Computed values

At the r2SCAN meta-GGA level, an O atom (bonded to 2 Ga and 1 Zn; 3.16 Å from the defect) at interstitial H (charge -1; as a hydroxyl; nearest metals Zn at 2.4 Å, Zn at 2.6 Å, In at 2.8 Å, In at 2.8 Å and In at 2.9 Å) in InGaZnO₄ in the amorphous phase (remark: such values missed their lab check; a learned potential made the glass; it may ionize in a larger cell; metals trap two of the electrons, and in HSE06 such forms are almost never as stable as charge +1; the sign means little, as η is near 1) shows a quadrupole coupling C_Q of ¹⁷O of 5.32 MHz and a field-gradient asymmetry η of 0.94.